DFT results

Formula; Space group; Functional; Hill-averaged shear modulus GH [GPa]; Young's modulus (Voigt–Reuss–Hill average) [GPa]; Poisson's ratio (Hill)
Al7InSr2; #21; GGA-PBEsol; 28.36; 72.64; 0.281